Simulation summary

crystal  space group  case  theory  remark  result
Cd1 S7 Zn6  R3m  -  hybrid DFT (HSE06)  -  theoretical minimum vertical band gap 2.739 eV
Cu3PS4  Pmn21  +0.8% biaxial strain in the (001) plane  DFT-PBEsol  doubtful  static dielectric constant ε0 12